{"compound": "OsSbSe", "space_group": "#14", "method": "r2SCAN+rVV10", "net magnetization [μB/atom]": 0.0}
{"compound": "AgHfF7", "space_group": "P21", "method": "r2SCAN+rVV10", "D_calc [g/cm³]": 6.02, "energy above the convex hull of competing phases [meV/atom]": 67, "E_coh [eV atom⁻¹]": 4.53}
{"compound": "Ca2DyTaO6", "space_group": "#146", "method": "HSE06 hybrid DFT", "remark": "4f levels left out", "calculated Eg [eV]": 6.3}
{"compound": "CsPaO3", "space_group": "#227", "method": "r2SCAN meta-GGA", "Wulff shape elongation": 1, "degree of flatness of the equilibrium particle shape": 1, "fraction of the Wulff shape covered by the predominant {hkl} family [%]": 87, "mean specific surface energy of the Wulff polyhedron [J m-2]": 0.78, "E_f of a 5 nm nanoparticle [eV atom⁻¹]": -3.177, "equilibrium morphology sphericity": 0.93}
{"compound": "Ti3Hg2B4", "space_group": "#164", "method": "r2SCAN meta-GGA", "mean specific surface energy of the Wulff polyhedron [J m-2]": 1.56, "fraction of the Wulff shape covered by the predominant {hkl} family [%]": 46, "degree of flatness of the equilibrium particle shape": 2.13, "Wulff shape elongation": 1, "equilibrium morphology sphericity": 0.84, "E_f of a 5 nm nanoparticle [eV atom⁻¹]": -0.582}
{"compound": "Zr5Pd6Sn9", "space_group": "#17", "method": "r2SCAN meta-GGA", "average volume per atom [Å^3/atom]": 22}
{"compound": "TiNb2B4", "space_group": "#71", "method": "r2SCAN meta-GGA", "net magnetization [μB/atom]": 0.0}
{"compound": "Mo7Si15BAsO48", "space_group": "#1", "method": "r2SCAN+U", "Young's modulus of elasticity [GPa]": 155}